First-principles data

crystal & symmetry & case & functional & remark & common logarithm of the equilibrium C-to-host atom ratio in solid solution at 100 °C & common logarithm of the equilibrium C-to-host atom ratio in solid solution at 400 °C & common logarithm of the equilibrium C-to-host atom ratio in solid solution at 800 °C \\
\hline
CoTi & Pm-3m, No. 221 & C interstitial, under 1 bar each of CH4 and H2, if no compound forms & PBEsol on rescaled r²SCAN geometries & not checked against measurements; run without spin, though r2SCAN and PBEsol would make the crystal ferromagnetic; beyond the dilute limit, so only a formal value & 3.7 & 4.4 & 5.0 \\
gold & Fm-3m, No. 225 & C–vacancy complex, vacancies in equilibrium, under 1 bar each of CH4 and H2, if no compound forms & PBEsol on rescaled r²SCAN geometries & not checked against measurements & -66.9 & -34.3 & -18.9 \\